First-principles data

MgNi2WO6 in R3, #146 by r2SCAN+U shifted to the HSE06 gap -> refractive index for 589 nm light polarised normal to the c axis 2.25, refractive index n in the crystallographic c direction at λ = 589 nm 2.24
Cu2NiF8 in P21/c, #14 by r2SCAN+U shifted to the HSE06 gap -> refractive index for 589 nm light polarised parallel to the b-axis 1.69, n (λ = 589 nm, E at 31° to c) 2.38, n(589 nm) at 50° from the a axis 2.44
Co2(TeO3)F2 in Pnma, #62 by r2SCAN+U shifted to the HSE06 gap -> a-axis refractive index at 589 nm 1.96, refractive index for 589 nm light polarised parallel to the b-axis 1.98, refractive index n in the crystallographic c direction at λ = 589 nm 1.88
HgP2 in Pna21, #33 by r2SCAN shifted to the HSE06 gap -> a-axis refractive index at 589 nm 4.26, refractive index for 589 nm light polarised parallel to the b-axis 4.15, refractive index n in the crystallographic c direction at λ = 589 nm 4.04
Ga4HCl6 in Pmn21, #31 by r2SCAN+rVV10 shifted to the HSE06 gap -> a-axis refractive index at 589 nm 2.03, refractive index for 589 nm light polarised parallel to the b-axis 2.03, refractive index n in the crystallographic c direction at λ = 589 nm 2.07
T′-praseodymium cuprate by r2SCAN shifted to the HSE06 gap -> refractive index for 589 nm light polarised normal to the c axis 2.65, refractive index n in the crystallographic c direction at λ = 589 nm 2.00
PrGdZn2As2O2 in P4mm, #99 by r2SCAN shifted to the HSE06 gap -> refractive index for 589 nm light polarised normal to the c axis 3.40, refractive index n in the crystallographic c direction at λ = 589 nm 3.11
CuScHfS4 in Imma, #74 by r2SCAN shifted to the HSE06 gap -> a-axis refractive index at 589 nm 3.29, refractive index for 589 nm light polarised parallel to the b-axis 3.27, refractive index n in the crystallographic c direction at λ = 589 nm 3.26